formula & symmetry & system & functional & remark & ΔEf [eV] \\
\hline
ordered Al0.5Ga0.5P & P-4m2 & neutral gallium vacancy (VGa), 32-atom simulation cell, with respect to the elemental phases & DFT (PBE) & doubtful: it includes the strain energy of another functional's geometry & 4.47 \\